Simulation summary

HSE06 predicts that a Cl–C defect pair (Cl(O)–C(O)) in monoclinic ZrO2 [P2_1/c] (charge 0, spin 1/2, on the O site with 4 Zr at a mean 2.21 Å and the O site with 3 Zr at a mean 2.09 Å, about C1 symmetry, nucleus: Zr with 6 O at 2.07 to 2.36 Å and 1 C at 2.21 Å, 2.21 Å from the atom with the most spin) (remark: this charge is never the stable one) has a f component of the site's PAW-sphere spin magnetisation of 0.002 electrons.